Simulation summary

| Compound | Space group | Functional | Density of states N(E) averaged over approximately E$_{F}$ ± 0.2 eV [states/eV per atom] | Average v$_{F}$ [10⁵ m/s] | DOS spin polarization near E$_{F}$ [%] | Maximum local spin moment [Bohr magnetons] |
|---|---|---|---|---|---|---|
| tetragonal WFe$_{2}$Ni | P4/mmm, no. 123 | r2SCAN-L | 0.553 | 3.333 | -65.60 | 1.335 |